{"compound": "a-HfO2 with F coverage of 6.7 nm⁻²", "system": "C atom (bonded to 2 H, O and C) of intact adsorbed EtOH, adsorbed at a surface density of 0.84 × 10¹⁴ per cm²", "method": "HSE06 ΔSCF on r2SCAN+rVV10 geometries", "remark": "its lab check passed, but had no case like this; one small patch, and a learned potential made the glass; the surface is metastable, as it has a lower form; a bond of the surface opens", "C 1s binding energy (referenced to the vacuum level of the adsorbate-free surface, calibrated to one measured line) [eV]": 292.64}
{"compound": "bare (10-10) face of GaN", "system": "C atom (bonded to 3 H and C; C-C 1.52 Å) of intact adsorbed SiH3(NiPr2), adsorbed at a surface density of 1.01 × 10¹⁴ per cm²", "method": "HSE06 ΔSCF on r2SCAN+rVV10 geometries", "remark": "its lab check passed, but had no case like this; at best metastable, as a reacted form is lower", "C 1s binding energy (referenced to the vacuum level of the adsorbate-free surface, calibrated to one measured line) [eV]": 290.02}
{"compound": "Mo(110), with half a layer of O in threefold hollows (2×1)", "system": "C atom (in C11H19O2; bonded to 4 C; one of 2 alike) of reacted 2,2,6,6-tetramethyl-3,5-heptanedione (enol) (split into C11H19O2 (on Mo) and H (on O)), coverage 0.55 per nm²", "method": "r2SCAN ΔSCF on r2SCAN+rVV10 geometries", "remark": "its lab check passed, but had no case like this; other products may be lower", "C 1s binding energy (referenced to the Fermi level, calibrated to one measured line) [eV]": 285.49}
{"compound": "NH-terminated TiN(111) (1 ML of NH on the sites of the next N layer)", "system": "C atom (bonded to H, O and 2 C) of intact adsorbed AlMe2(OiPr), adsorbed at a surface density of 1.08 × 10¹⁴ per cm²", "method": "r2SCAN ΔSCF on r2SCAN+rVV10 geometries", "remark": "its lab check passed, but had no case like this; an idealized termination; the hole is probably overscreened in this small cell", "C 1s binding energy (referenced to the Fermi level, calibrated to one measured line) [eV]": 287.18}
{"compound": "Si(100)-(2×1), with one F on each dimer atom", "system": "C atom (in C9H17N2Zr; bonded to H, 2 C and Zr; one of 5 alike) of reacted ZrCp(NMe2)3 (split into C9H17FN2Zr (with F from the slab, on F) and C2H6N (on Si)), coverage 0.85 per nm²", "method": "r2SCAN ΔSCF on r2SCAN+rVV10 geometries", "remark": "its lab check passed, but had no case like this; other products may be lower", "C 1s binding energy (referenced to the vacuum level of the adsorbate-free surface, calibrated to one measured line) [eV]": 290.18}
{"compound": "hydroxylated α-Al2O3(0001), with 15.3 bridging OH per nm²", "system": "C atom (bonded to 2 H, O and C; one of 5 alike) of intact adsorbed Ta(OEt)5, coverage 0.73 per nm²", "method": "r2SCAN ΔSCF on r2SCAN+rVV10 geometries", "remark": "its lab check passed, but had no case like this", "C 1s binding energy (referenced to the vacuum level of the adsorbate-free surface, calibrated to one measured line) [eV]": 290.72}
{"compound": "hydroxylated bixbyite In2O3(111) substrate with 3.4 × 10¹⁴ bridging OH groups/cm²", "system": "C atom (in CHO2; bonded to H and 2 O) of the adsorbed product of the step OH* + HCOOH → O2CH* + H2O, adsorbed at a surface density of 0.56 × 10¹⁴ per cm²", "method": "HSE06 ΔSCF on r2SCAN+rVV10 geometries", "remark": "the product may have lower forms; less sure, as electrons probably drifted into a level that the hole pulls down", "C 1s binding energy (referenced to the vacuum level of the adsorbate-free surface, calibrated to one measured line) [eV]": 293.29}
{"compound": "pristine copper (111) substrate", "system": "C atom (bonded to H, C and Co, and to 3 Cu of the surface) of intact adsorbed dicobalt hexacarbonyl tert-butylacetylene, adsorbed at a surface density of 0.67 × 10¹⁴ per cm²", "method": "r2SCAN ΔSCF on r2SCAN+rVV10 geometries", "remark": "its lab check passed, but had no case like this; partly dissociated, with a bond stretched by over 18%", "C 1s binding energy (referenced to the Fermi level, calibrated to one measured line) [eV]": 283.34}
{"compound": "pristine tantalum (110) substrate", "system": "C atom (bonded to 3 H and N; one of 6 alike) of intact adsorbed HfCp(NMe2)3, adsorbed at a surface density of 0.81 × 10¹⁴ per cm²", "method": "RPBE ΔSCF on r2SCAN+rVV10 geometries", "remark": "its lab check passed, but had no case like this; partly dissociated, with a bond stretched by over 18%", "C 1s binding energy (referenced to the Fermi level, calibrated to one measured line) [eV]": 285.68}
{"compound": "bare W(110)", "system": "C atom (in C5H13O2Si; bonded to 3 H and C) of reacted Si(nPr)(OMe)3 (split into C5H13O2Si (on W) and CH3O (on W)), coverage 0.67 per nm²", "method": "PBEsol ΔSCF on r2SCAN+rVV10 geometries", "remark": "its lab check passed, but had no case like this; other products may be lower; the hole is probably overscreened in this small cell; a charge-transfer final state, so the main line may lie higher", "C 1s binding energy (referenced to the Fermi level, calibrated to one measured line) [eV]": 285.40}
{"compound": "hydroxylated w-ZnO(0001) with a bridging OH coverage of 5.6 nm⁻²", "system": "C atom (bonded to 3 H and C) of intact adsorbed EtSH, adsorbed at a surface density of 0.92 × 10¹⁴ per cm²", "method": "PBEsol ΔSCF on r2SCAN+rVV10 geometries", "remark": "its lab check passed, but had no case like this; the slab has an unscreened polarization field; the slab's own field lowers the top's lines by roughly 0.2 eV against the substrate's; at best metastable, as a reacted form is lower; a bond of the surface opens", "C 1s binding energy (referenced to the vacuum level of the adsorbate-free surface, calibrated to one measured line) [eV]": 288.86}
{"compound": "bare CoSi2(111), ending in a Si-Co-Si trilayer", "system": "C atom (bonded to H and 2 C; one of 4 alike) of intact adsorbed ZrCp(NMe2)3, coverage 0.91 per nm²", "method": "r2SCAN ΔSCF on r2SCAN+rVV10 geometries", "remark": "its lab check passed, but had no case like this; partly dissociated, with a bond stretched by over 18%; the hole is probably overscreened in this small cell; a charge-transfer final state, so the main line may lie higher", "C 1s binding energy (referenced to the Fermi level, calibrated to one measured line) [eV]": 283.86}